DD-PBE0 on HSE06 geometries run on 4H-carborundum, pair made of a P-for-Si substitution and an O-for-C substitution, 4H polytype, charge +2, spin 1/2, on the hexagonal site of C and the quasi-cubic site of Si, about Cs symmetry, nucleus: C with 4 Si at 1.87 to 1.90 Å, 4.57 Å from the atom with the most spin, mean of 2 alike finished: A_iso(¹³C) = 12.9 MHz, axial component b of the carbon-13 hyperfine tensor (A∥ = a + 2b) = 1.75 MHz, spin density integrated over the atom's Voronoi cell = 0.017 electrons
r²SCAN on HSE06 geometries run on carbon (C) [Fd-3m], substitutional Cl, charge +2, spin 1/2, about C3v symmetry, nucleus: C with 4 C at 1.51 to 1.55 Å, 4.29 Å from the atom with the most spin, mean of 3 alike (remark: in a test radical the isotropic part was over 25% off the all-electron value) finished: A_iso(¹³C) = 9.33 MHz, axial component b of the carbon-13 hyperfine tensor (A∥ = a + 2b) = 0.42 MHz